zinc-blende SnGe(110), hydrogen-terminated film, 4.4 Å thick
functional: DFT (PBEsol)
ionization potential (IP): 4.9 eV

In2AlP2Sb (Imm2), (100) surface, 6.3 Å film
functional: HSE06@PBE
ionization potential (IP): 5.2 eV

SnGeSeTe (R3m), (11-20) surface, 4.2 Å film
functional: HSE03
ionization potential (IP): 4.9 eV

Ga5P2As2Sb (I-4m2), (100) surface, 8.0 Å film
functional: DFT (PBE)
ionization potential (IP): 4.6 eV